DFT results

Q: What does LAK on r2SCAN geometries give for a Zn atom (bonded to 5 O; 3.78 Å from the defect) at an O vacancy holding two H (charge 0; as two H on metals; the missing O was bonded to 2 In and 1 Ga; nearest metals In at 2.0 Å, Ga at 2.0 Å, In at 2.9 Å, Ga at 3.6 Å and Ga at 3.9 Å) in InGaZnO$_4$ (amorphous) (remark: such values missed their lab check; a learned potential made the glass; includes a lasting rearrangement of the glass)?
A: The C_Q (e²qQ/h) of ⁶⁷Zn is 19.0 MHz.